Task: estimate the RPBE//r2SCAN+rVV10 result for the reaction Ga(CH3)3(g) + H* → Ga(CH3)2* + CH4(g) (exchange with a surface group; the two bonds swap partners) at a surface Si atom on H-covered Si(111) (1.15 nm² cell) (remark: not checked against measurements).
Answer: adsorption energy before reaction (negative if bound) 0.19 eV, reaction energy ΔE, separated reactants → separated products -0.58 eV, reaction energy from separated reactants to adsorbed products, before desorption -0.39 eV and ΔE<sub>des</sub> of the gaseous product -0.19 eV

Q: What does r2SCAN+rVV10 give for the ligand transfer F* + Zn(C2H5)2 → C2H5* + ZnF(C2H5), which hands C2H5 to a top Zr atom (originally bonded to 5 F and 3 O) on fluorinated monoclinic ZrO2(-111), with 18.0 F per nm² (1.33 nm² cell) (remark: not checked against measurements; the starting site has a lower form; the surface is metastable, as it has a lower form)?
A: The adsorption energy before reaction (negative if bound) is -0.60 eV, the overall reaction energy, separated reactants to separated products is 1.00 eV, the reaction energy from the separated reactants to the adsorbed products, before desorption is -0.10 eV and the energy change on desorption of the gaseous product is 1.10 eV.

Q: What does RPBE//r2SCAN+rVV10 give for the reaction O-AlMe(OiPr)* + H2O → O-Al(OH)(OiPr)* + CH4 (co-reactant's ligand exchange; following O-H* + AlMe2(OiPr) → O-AlMe(OiPr)* + CH4; the grafted Al is bonded to one O and one OH of the surface) on hydroxylated monoclinic HfO<sub>2</sub>(-111) with 2.3 terminal and 2.3 bridging OH/nm² (1.31 nm² cell) (remark: not checked against measurements)?
A: The adsorption energy before reaction (negative if bound) is -0.69 eV, the reaction energy ΔE, separated reactants → separated products is -1.19 eV, the reaction energy from separated reactants to adsorbed products, before desorption is -1.00 eV and the ΔE<sub>des</sub> of the gaseous product is -0.19 eV.

Task: estimate the rev-vdW-DF2//r2SCAN+rVV10 result for the reaction GaCH3(g) + H* → GaH(CH3)* (insertion in a surface bond) at a surface Ge atom on H-terminated Ge(001)-(2×1) (2.56 nm² cell) (remark: not checked against measurements).
Answer: adsorption energy before reaction (negative if bound) -0.53 eV and energy of the product relative to the separated reactants -1.21 eV

Q: What does RPBE//r2SCAN+rVV10 give for the reaction O-Ti(C5Me5)(OMe)2* + O3 → O-Ti(OMe)2(C5Me5O3)* (oxidant's insertion; following O-H* + Ti(C5Me5)(OMe)3 → O-Ti(C5Me5)(OMe)2* + MeOH; the grafted Ti is bonded to one O of the surface) on α-cristobalite SiO<sub>2</sub>(101) terminated by 4.9 non-geminal single silanol groups per nm² (1.63 nm² cell) (remark: not checked against measurements)?
A: The adsorption energy before reaction (negative if bound) is 0.01 eV and the energy of the product relative to the separated reactants is 0.07 eV.

Task: estimate the HSE06-D3(BJ)//r2SCAN+rVV10 result for the reaction H2S(g) → SH* + H* (dissociative adsorption; SH goes to the In atom and H to the P atom) at two bonded surface atoms (bare In and bare P) on bare InP(111)A(2×2) slab (1.80 nm² cell) (remark: not checked against measurements).
Answer: adsorption energy before reaction (negative if bound) -0.49 eV and energy of the product relative to the separated reactants -1.08 eV

Task: estimate the r2SCAN+rVV10 result for the ligand transfer F* + SiBr4 → Br* + SiFBr3, which hands Br to a top Al atom (originally bonded to 2 O and 2 F) on F-covered amorphous Al<sub>2</sub>O<sub>3</sub> (7.2 F atoms/nm²) (1.11 nm² cell) (remark: not checked against measurements; one patch of a glass that a learned potential made; the surface is metastable, as it has a lower form).
Answer: adsorption energy before reaction (negative if bound) -0.66 eV, overall reaction energy, separated reactants to separated products -0.30 eV, reaction energy from the separated reactants to the adsorbed products, before desorption -0.68 eV and energy change on desorption of the gaseous product 0.38 eV

Q: What does r2SCAN+rVV10 give for the reaction N-InMe2* + N2H4 → N-InMe(NHNH2)* + CH4 (co-reactant's ligand exchange; following N-H* + InMe3 → N-InMe2* + CH4; the grafted In is bonded to one N and two NH2 of the surface) on β-Si<sub>3</sub>N<sub>4</sub>(0001) (NH<sub>2</sub>: 6.0/nm², NH: 6.0/nm²) (1.50 nm² cell) (remark: not checked against measurements; includes a rearrangement of the surface; other bonds change too)?
A: The reactant adsorption energy (negative if bound) is -0.76 eV.

Q: What does rev-vdW-DF2//r2SCAN+rVV10 give for the reaction Sb(CH3)3(g) → Sb(CH3)2* + CH3* (dissociative adsorption; Sb(CH3)2 goes to the As atom and CH3 to the Al atom) at two bonded surface atoms (bare Al and bare As) on pristine AlAs(110) (1.36 nm² cell) (remark: not checked against measurements)?
A: The reactant adsorption energy (negative if bound) is -1.12 eV and the energy of reaction from isolated reactants to product is -1.53 eV.

Q: What does rev-vdW-DF2//r2SCAN+rVV10 give for the reaction Sb(CH3)3(g) → Sb(CH3)2* + CH3* (dissociative adsorption; Sb(CH3)2 goes to the P atom and CH3 to the Ga atom) at two bonded surface atoms (bare Ga and bare P) on pristine GaP(110) (1.25 nm² cell) (remark: not checked against measurements)?
A: The reactant adsorption energy (negative if bound) is -1.08 eV and the energy of reaction from isolated reactants to product is -1.38 eV.

Task: estimate the rev-vdW-DF2//r2SCAN+rVV10 result for the reaction CH3Cl(g) → CH3* + Cl* (dissociative adsorption) at the two atoms of one dimer (bare Si and bare Si) on 3C-SiC(001)-2×1, otherwise covered with H (1.52 nm² cell) (remark: not checked against measurements).
Answer: adsorption energy before reaction (negative if bound) -0.65 eV and energy of the product relative to the separated reactants -4.20 eV